Calculated properties

| crystal | space group | system | theory | result | lab value |
|---|---|---|---|---|---|
| ordered Mg2Si0.5Ge0.5 (101) surface | P4/mmm | 14.5 Å film | DFT (r2SCAN) | E_vac − E_CBM 2.7 eV | - |
| SiO2 (silicon(IV) oxide) | I-4 | (110) surface, 18.5 Å film | DFT-PBE | E_vac − E_CBM 3.8 eV | SiO2 (amorphous): electron affinity 0.9 eV (298 K) |
| InGaAlN3 (100) surface | P21 | 9.8 Å film | DFT (LDA) | surface energy 2.1 J/m2 | - |
| AuGa | Pnma | (001) surface, 12.9 Å film | optB88-vdW | vacuum work function 4.5 eV | - |